DFT results

formula  system  theory  remark  on-site force constant of Bi (in any direction) [eV/Å²]
zinc-blende indium(III) phosphide  Bi incorporated on the In sublattice, neutral  PBEsol  from a small supercell, whose images affect the defect strongly  8.5